AgCu5 (No. 123) was studied in DFT (r2SCAN), where its density of states within about 0.4 eV of the Fermi level equals 0.292 states/eV per atom, its shear modulus (Hill average) equals 42.40 GPa, its Young's modulus (Hill average) equals 116.0 GPa, its elastic constant C11 equals 207.4 GPa, its elastic constant C12 equals 97.01 GPa and its elastic constant C13 equals 139.7 GPa.
Within hybrid DFT (HSE06), HfCoSi (No. 62) is found to have a density of states within about 0.4 eV of the Fermi level of 0.463 states/eV per atom.
A neutral germanium vacancy defect (VGe) (site 5 of 5) in ordered Sn0.1Ge0.9 (No. 119) (supercell size: 30 atoms) was studied in DFT (LDA), where its density of states within about 0.4 eV of the Fermi level equals 0.197 states/eV per atom.
Within HISS, a thin film exposing the (001) face of Ti3Ni (≈8 Å thick, Ni → Cu substitution at the outermost Ni sites) is found to have a work function of 3.90 eV.
ordered Ba0.25Sr0.75MgAg (No. 38) was studied in DFT (PBEsol), where its volume equals 28.2 Å³ per atom.
A (1 1 0)-oriented surface of Fe4CoAl (No. 123) (slab thickness = 7.9 Å) was studied in hybrid DFT (HSE06) (remark: doubtful: it includes the strain energy of another functional's geometry), where its surface energy equals 2.05 J/m².
Within revM11, Ga4BAs3Sb2 (Cm) is found to have a calculated widest gap near the Fermi level of 4.908 eV and a calculated gap between filled and empty levels of 4.908 eV.
Within SG4, a (1 1 0)-oriented surface of NiAu5In4 (No. 12) (slab thickness = 11.8 Å) is found to have a work function of 4.19 eV.
Within GAM, Co4Pt4Ni (No. 139) is found to have a volume of 13.4 Å³ per atom.
The (101) surface of La2NiAl4Ge2 (I4/mmm) (8.3 Å film) was studied in DFT (PBEsol), where its work function equals 3.54 eV.
Within DFT (r2SCAN), a (0001)-oriented surface of Na3ScBr6 (No. 163) (slab thickness = 19.4 Å) is found to have an ionization energy of 7.91 eV.
The (100) surface of Fe4Co3 (I4/mmm) (7.0 Å film) was studied in DFT (PBEsol), where its magnetic moment equals 2.33 μB per atom.
Within r2SCAN+SOC, the (10-10) surface of BaRhPt2Ga4 (R-3m) (4.9 Å film) (remark: doubtful: it includes the strain energy of another functional's geometry) is found to have a surface energy of 1.11 J/m².
Within DFT (PBEsol), a neutral gallium vacancy defect (VGa) in In2GaP3 (No. 25) (supercell size: 24 atoms) is found to have a mean outward shift of the defect site's first shell of neighbours of -0.187 Å and a largest shift of a host atom of 0.374 Å.
La3NiAlS7 (P63) was studied in optB88-vdW (remark: not the ground state), where its largest spin moment on one atom equals 1.203 μB.
Within HSEsol, Y3CuAg2 (No. 123) (remark: doubtful) is found to have a density of states within about 0.4 eV of the Fermi level of 0.555 states/eV per atom.